According to Boltzmann equation in r²SCAN+rVV10, TlAgMn3Te4 (Ima2) (temperature: 300) has a mean width of the phonons, as a share of their frequency, at 300 K by the Boltzmann equation in r2SCAN of 6.71 % and a share of the lattice thermal conductivity that is tunnelling between modes at 300 K by the Boltzmann equation in r2SCAN of 30.30 %. According to Boltzmann equation in r²SCAN, K2LiAsO4 (P2_1) (temperature: 300) has a mean width of the phonons, as a share of their frequency, at 300 K by the Boltzmann equation in r2SCAN of 8.50 %. According to Boltzmann equation in r²SCAN+rVV10, Tl3AsSe3 (R3m) (temperature: 300) has a mean width of the phonons, as a share of their frequency, at 300 K by the Boltzmann equation in r2SCAN of 12.37 %. According to Boltzmann equation in r²SCAN, TlAgGeTe3 (P4/mcc) (temperature: 300) has a mean width of the phonons, as a share of their frequency, at 300 K by the Boltzmann equation in r2SCAN of 20.03 %. At the Boltzmann equation in r²SCAN+rVV10 level, BaSn5S6 (Pmn2_1) (temperature: 300) shows a mean width of the phonons, as a share of their frequency, at 300 K by the Boltzmann equation in r2SCAN of 14.52 %. According to Boltzmann equation in r²SCAN+rVV10, Mg3VS4 (R-3m) (temperature: 300) has a mean width of the phonons, as a share of their frequency, at 300 K by the Boltzmann equation in r2SCAN of 1.00 % and a share of the lattice thermal conductivity that is tunnelling between modes at 300 K by the Boltzmann equation in r2SCAN of 4.00 %. According to Boltzmann equation in r²SCAN+rVV10, ZnCoS2 (P-4m2) (temperature: 300) has a mean width of the phonons, as a share of their frequency, at 300 K by the Boltzmann equation in r2SCAN of 1.29 % and a share of the lattice thermal conductivity that is tunnelling between modes at 300 K by the Boltzmann equation in r2SCAN of 0.18 %. According to Boltzmann equation in r²SCAN, TiVO3 (R3c) (temperature: 300) has a mean width of the phonons, as a share of their frequency, at 300 K by the Boltzmann equation in r2SCAN of 1.26 % and a share of the lattice thermal conductivity that is tunnelling between modes at 300 K by the Boltzmann equation in r2SCAN of 2.11 %. At the Boltzmann equation in r²SCAN level, Pb2Se7O16 (P1) (temperature: 300) shows a mean width of the phonons, as a share of their frequency, at 300 K by the Boltzmann equation in r2SCAN of 11.85 %. According to Boltzmann equation in r²SCAN, orthorhombic gadolinium aluminate (temperature: 300) has a mean width of the phonons, as a share of their frequency, at 300 K by the Boltzmann equation in r2SCAN of 1.77 % and a share of the lattice thermal conductivity that is tunnelling between modes at 300 K by the Boltzmann equation in r2SCAN of 6.41 %. At the Boltzmann equation in r²SCAN+rVV10 level, AgTe4 (C2) (temperature: 300) shows a mean width of the phonons, as a share of their frequency, at 300 K by the Boltzmann equation in r2SCAN of 10.98 %. According to Boltzmann equation in r²SCAN+rVV10, Tl3InSe3 (P-1) (temperature: 300) has a mean width of the phonons, as a share of their frequency, at 300 K by the Boltzmann equation in r2SCAN of 10.40 %. At the Boltzmann equation in r²SCAN level, TlIO3 (thallium(I) iodate) (R3m) (temperature: 300) shows a mean width of the phonons, as a share of their frequency, at 300 K by the Boltzmann equation in r2SCAN of 33.07 %. At the Boltzmann equation in r²SCAN level, ScAl2V8(BO3)11 (R32) (temperature: 300) shows a mean width of the phonons, as a share of their frequency, at 300 K by the Boltzmann equation in r2SCAN of 0.66 % and a share of the lattice thermal conductivity that is tunnelling between modes at 300 K by the Boltzmann equation in r2SCAN of 6.09 %. According to Boltzmann equation in r²SCAN+rVV10, NbF4 (niobium tetrafluoride) (I4/mmm) (temperature: 300) has a mean width of the phonons, as a share of their frequency, at 300 K by the Boltzmann equation in r2SCAN of 5.35 % and a share of the lattice thermal conductivity that is tunnelling between modes at 300 K by the Boltzmann equation in r2SCAN of 12.04 %. At the Boltzmann equation in r²SCAN level, Cs2TlCuSiTe4 (P2_12_12_1) (temperature: 300) shows a mean width of the phonons, as a share of their frequency, at 300 K by the Boltzmann equation in r2SCAN of 15.91 %. At the Boltzmann equation in r²SCAN level, Ru4Os5Ga3Al3Si9 (P-1) (temperature: 300) shows a mean width of the phonons, as a share of their frequency, at 300 K by the Boltzmann equation in r2SCAN of 1.09 % and a share of the lattice thermal conductivity that is tunnelling between modes at 300 K by the Boltzmann equation in r2SCAN of 8.58 %. At the Boltzmann equation in r²SCAN level, K6GeO4(SO4) (P21) (temperature: 300) shows a mean width of the phonons, as a share of their frequency, at 300 K by the Boltzmann equation in r2SCAN of 30.15 %. According to Boltzmann equation in r²SCAN, K3HTe (Pm-3m) (temperature: 300) has a mean width of the phonons, as a share of their frequency, at 300 K by the Boltzmann equation in r2SCAN of 8.20 %. At the Boltzmann equation in r²SCAN level, Ca3Si2C2 (Cmcm) (temperature: 300) shows a mean width of the phonons, as a share of their frequency, at 300 K by the Boltzmann equation in r2SCAN of 15.69 %. At the Boltzmann equation in r²SCAN+rVV10 level, LiCu5Ta2Te8 (P-4m2) (temperature: 300) shows a mean width of the phonons, as a share of their frequency, at 300 K by the Boltzmann equation in r2SCAN of 11.25 %. At the Boltzmann equation in r²SCAN level, LaNdRhIrO6 (R3) shows a mean width of the phonons, as a share of their frequency, at 300 K by the Boltzmann equation in r2SCAN of 35.13 %. According to Boltzmann equation in r²SCAN, MgBe3Ge4S8Cl8 (Cc) (temperature: 300) has a mean width of the phonons, as a share of their frequency, at 300 K by the Boltzmann equation in r2SCAN of 1.80 % and a share of the lattice thermal conductivity that is tunnelling between modes at 300 K by the Boltzmann equation in r2SCAN of 21.00 %. According to Boltzmann equation in r²SCAN, spinel MnIn2O4 (temperature: 300) has a mean width of the phonons, as a share of their frequency, at 300 K by the Boltzmann equation in r2SCAN of 1.48 % and a share of the lattice thermal conductivity that is tunnelling between modes at 300 K by the Boltzmann equation in r2SCAN of 2.04 %. According to Boltzmann equation in r²SCAN, Ba2Se7O16 (P1) (temperature: 300) has a mean width of the phonons, as a share of their frequency, at 300 K by the Boltzmann equation in r2SCAN of 10.18 %. According to Boltzmann equation in r²SCAN, KP3 (P1) (temperature: 300) has a mean width of the phonons, as a share of their frequency, at 300 K by the Boltzmann equation in r2SCAN of 14.46 %. According to Boltzmann equation in r²SCAN, Cs2HgGe (Cmcm) (temperature: 300) has a mean width of the phonons, as a share of their frequency, at 300 K by the Boltzmann equation in r2SCAN of 5.90 %. According to Boltzmann equation in r²SCAN, KNa8V3O3S9 (P2_1) (temperature: 300) has a mean width of the phonons, as a share of their frequency, at 300 K by the Boltzmann equation in r2SCAN of 7.45 % and a share of the lattice thermal conductivity that is tunnelling between modes at 300 K by the Boltzmann equation in r2SCAN of 40.27 %. At the Boltzmann equation in r²SCAN level, Cs4PbSnGe2 (I-4) (temperature: 300) shows a mean width of the phonons, as a share of their frequency, at 300 K by the Boltzmann equation in r2SCAN of 8.26 %. According to Boltzmann equation in r²SCAN, Zn3InP3 (P4_2/nmc) (temperature: 300) has a mean width of the phonons, as a share of their frequency, at 300 K by the Boltzmann equation in r2SCAN of 10.47 %. According to Boltzmann equation in r²SCAN, Tl2CdSnTe4 (I-42m) (temperature: 300) has a mean width of the phonons, as a share of their frequency, at 300 K by the Boltzmann equation in r2SCAN of 15.70 %. At the Boltzmann equation in r²SCAN level, Ge3N4 (I-43d) (temperature: 300) shows a mean width of the phonons, as a share of their frequency, at 300 K by the Boltzmann equation in r2SCAN of 0.18 %.